DFT results

Compound	Space group	Functional	a-axis length [Å]	b-axis lattice constant [Å]	Cell length c [Å]	Mass per unit volume [g/cm3]	Mean nearest-neighbour (NN) spacing [Å]	Angle β between the conventional lattice vectors a and c [°]
GaAl2	C2/m	GGA-PBEsol	14.74	2.935	4.845	4.103	2.827	107.2